Calculated properties

1. GeBi3SbTe7 (P3m1), -1.2% (0001) biaxial strain: r²SCAN+rVV10 lattice constant a 4.287 Å, lattice constant c 24.71 Å, density 7.240 g/cm³, mean distance to the nearest neighbour 3.037 Å, shortest distance from Te to its first shell of neighbours 2.981 Å, longest distance from Te to its first shell of neighbours 3.256 Å